r2SCAN predicts that MgHg3STe3 in No. 38 has a bulk modulus B0 of 42 GPa.
PET-MAD-S 1.6 (machine-learned potential) predicts that BaSrPb2S4 in No. 10 has a bulk modulus B0 of 50 GPa.
SG4 predicts that MgHfBi in P4/nmm has a bulk modulus B0 of 71 GPa.
PBEsol predicts that SrIn in R-3m (started as R-3m) has a bulk modulus B0 of 24 GPa.
MACE-MPA-0 (machine-learned potential) predicts that CaRuCuSi2 in No. 5 has a bulk modulus B0 of 97 GPa.
r2SCAN predicts that CaYCo2Al in No. 44 has a bulk modulus B0 of 83 GPa.
rVV10 predicts that Pb2SSe in No. 160 has a bulk modulus B0 of 36 GPa.
SevenNet-l3i5 (machine-learned potential) predicts that TiPtO4 in No. 44 has a bulk modulus B0 of 215 GPa.
PBEsol gives Hf3RhNi2Al3 in No. 189 a bulk modulus B0 of 160 GPa.
SevenNet-l3i5 (machine-learned potential) gives ScInPbBr6 in P312 a bulk modulus B0 of 10 GPa.
PET-OMat-S (machine-learned potential) predicts that Ti4GaSiC2 in No. 187 has a bulk modulus B0 of 144 GPa.
PET-OMat-S (machine-learned potential) gives Hf2Co4MgZn in No. 38 a bulk modulus B0 of 144 GPa.
PBEsol gives Cd4SSe2Te in No. 121 a bulk modulus B0 of 51 GPa.
SevenNet-0 (machine-learned potential) gives Nb5Ga3C in No. 193 a bulk modulus B0 of 184 GPa.
r2SCAN gives Ni2CoCuSn4 in No. 164 a bulk modulus B0 of 118 GPa.
PBEsol predicts that cubic perovskite BaRuO3 (at p = 12 GPa) (remark: doubtful) has a bulk modulus B0 of 238 GPa.
r2SCAN gives Mn2V3Pt2Ni3 in No. 123 (remark: doubtful) a bulk modulus B0 of 178 GPa.
PBEsol gives Fe3IrN in No. 221 a bulk modulus B0 of 236 GPa.
PBEsol gives HfZr2Cu in No. 123 a bulk modulus B0 of 116 GPa.
PBEsol gives MgCdCu3Al in No. 186 a bulk modulus B0 of 108 GPa.
vdW-DF-cx predicts that TiNbSb in No. 129 has a bulk modulus B0 of 147 GPa.
PET-OMAD-S (machine-learned potential) gives Rh2Cu3Pt3 in No. 21 a bulk modulus B0 of 230 GPa.
HSE06 predicts that Ca2Ir4ZnSi3 in No. 115 has a bulk modulus B0 of 162 GPa.
MACE-MPA-0 (machine-learned potential) gives TlRbSn2O3 in No. 166 a bulk modulus B0 of 18 GPa.